We ran DFT (r2SCAN) on ErCoGa5 [P4/mmm] and found that its avg. Bader vol. (Er) is 15.0 Å³, its avg. Bader vol. (Co) is 13.8 Å³ and its avg. Bader vol. (Ga) is 17.5 Å³.
When Sc4Ir3Al16 [P4/mmm] is calculated with DFT (r2SCAN), the avg. Bader vol. (Sc) is 12.0 Å³, the avg. Bader vol. (Ir) is 39.9 Å³ and the avg. Bader vol. (Al) is 14.2 Å³.
When Rb2CdThSe4 [P2/m] is calculated with r2SCAN+rVV10, the avg. Bader vol. (Rb) is 28.4 Å³, the avg. Bader vol. (Cd) is 19.3 Å³, the avg. Bader vol. (Th) is 22.1 Å³ and the avg. Bader vol. (Se) is 37.3 Å³.
We ran DFT (r2SCAN) on Cu6Zn3Si [P21/m] and found that its avg. Bader vol. (Cu) is 12.1 Å³, its avg. Bader vol. (Zn) is 12.0 Å³ and its avg. Bader vol. (Si) is 13.5 Å³.
When Zr2Fe3Co [R-3m] is calculated with DFT (r2SCAN), the avg. Bader vol. (Zr) is 14.4 Å³, the avg. Bader vol. (Fe) is 14.8 Å³ and the avg. Bader vol. (Co) is 15.4 Å³.
We ran DFT (r2SCAN) on TaNb2VN [P4/mmm] and found that its avg. Bader vol. (Ta) is 19.7 Å³, its avg. Bader vol. (Nb) is 16.0 Å³, its avg. Bader vol. (V) is 11.8 Å³ and its avg. Bader vol. (N) is 9.8 Å³.
When ScRh2Sb [P4/mmm] is calculated with DFT (r2SCAN), the avg. Bader vol. (Sc) is 9.8 Å³, the avg. Bader vol. (Rh) is 18.8 Å³ and the avg. Bader vol. (Sb) is 19.3 Å³.
We ran r2SCAN+rVV10 on Mg2RhBi2 [I41/amd] and found that its avg. Bader vol. (Mg) is 8.2 Å³, its avg. Bader vol. (Rh) is 28.2 Å³ and its avg. Bader vol. (Bi) is 38.2 Å³.
We ran DFT (r2SCAN) on Sc2Zn3Ga [Fmmm] and found that its avg. Bader vol. (Sc) is 11.9 Å³, its avg. Bader vol. (Zn) is 19.1 Å³ and its avg. Bader vol. (Ga) is 21.8 Å³.
When Mg6PdGa [I4/mmm] is calculated with DFT (r2SCAN), the avg. Bader vol. (Mg) is 14.2 Å³, the avg. Bader vol. (Pd) is 38.8 Å³ and the avg. Bader vol. (Ga) is 33.0 Å³.
We ran r2SCAN+rVV10 on ZnSb2 [P21/c] and found that its avg. Bader vol. (Zn) is 19.2 Å³ and its avg. Bader vol. (Sb) is 36.1 Å³.
When Ti4Ni4Si7 [I4/mmm] is calculated with DFT (r2SCAN), the avg. Bader vol. (Ti) is 10.3 Å³, the avg. Bader vol. (Ni) is 12.0 Å³ and the avg. Bader vol. (Si) is 14.7 Å³.
We ran DFT (r2SCAN) on Na2Ag3OsO6 [C2/m] and found that its avg. Bader vol. (Na) is 7.6 Å³, its avg. Bader vol. (Ag) is 21.1 Å³, its avg. Bader vol. (Os) is 9.4 Å³ and its avg. Bader vol. (O) is 13.6 Å³.
When Sr2B5O9(OH)·H2O [P1] is calculated with DFT (r2SCAN), the avg. Bader vol. (Sr) is 16.7 Å³, the avg. Bader vol. (H) is 2.5 Å³, the avg. Bader vol. (B) is 1.3 Å³ and the avg. Bader vol. (O) is 14.7 Å³.
When ErCu4Au [F-43m] is calculated with DFT (r2SCAN), the avg. Bader vol. (Er) is 14.1 Å³, the avg. Bader vol. (Cu) is 12.8 Å³ and the avg. Bader vol. (Au) is 21.3 Å³.
When BaCu2Sb3 [I4/mmm] is calculated with r2SCAN+rVV10, the avg. Bader vol. (Ba) is 25.6 Å³, the avg. Bader vol. (Cu) is 16.4 Å³ and the avg. Bader vol. (Sb) is 29.8 Å³.
When Ag2Zn5Al [Pbam] is calculated with DFT (r2SCAN), the avg. Bader vol. (Ag) is 18.5 Å³, the avg. Bader vol. (Zn) is 14.4 Å³ and the avg. Bader vol. (Al) is 12.0 Å³.
When Sc2Si9B36C [Cm] is calculated with DFT (r2SCAN), the avg. Bader vol. (Sc) is 10.9 Å³, the avg. Bader vol. (Si) is 12.8 Å³, the avg. Bader vol. (B) is 9.0 Å³ and the avg. Bader vol. (C) is 14.4 Å³.
We ran r2SCAN+rVV10 on BiGaAl2Se6 [C2/c] and found that its avg. Bader vol. (Bi) is 25.4 Å³, its avg. Bader vol. (Ga) is 14.8 Å³, its avg. Bader vol. (Al) is 6.3 Å³ and its avg. Bader vol. (Se) is 38.0 Å³.
We ran r2SCAN+rVV10 on vanadium diselenide (VSe2) [P-6m2] and found that its avg. Bader vol. (V) is 9.9 Å³ and its avg. Bader vol. (Se) is 25.9 Å³.
We ran DFT (r2SCAN) on Y3In2Al [Cmmm] and found that its avg. Bader vol. (Y) is 18.3 Å³, its avg. Bader vol. (In) is 33.2 Å³ and its avg. Bader vol. (Al) is 31.4 Å³.
When ZrSiS [P4/nmm] is calculated with DFT (r2SCAN), the avg. Bader vol. (Zr) is 12.9 Å³, the avg. Bader vol. (Si) is 17.5 Å³ and the avg. Bader vol. (S) is 20.9 Å³.
When C12H10Cu3I3N6 [P-1] is calculated with r2SCAN+rVV10, the avg. Bader vol. (Cu) is 15.7 Å³, the avg. Bader vol. (C) is 9.4 Å³, the avg. Bader vol. (N) is 12.9 Å³, the avg. Bader vol. (H) is 6.0 Å³ and the avg. Bader vol. (I) is 45.4 Å³.
When HfZrZn2Al [Amm2] is calculated with DFT (r2SCAN), the avg. Bader vol. (Hf) is 16.8 Å³, the avg. Bader vol. (Zr) is 16.4 Å³, the avg. Bader vol. (Zn) is 18.0 Å³ and the avg. Bader vol. (Al) is 18.3 Å³.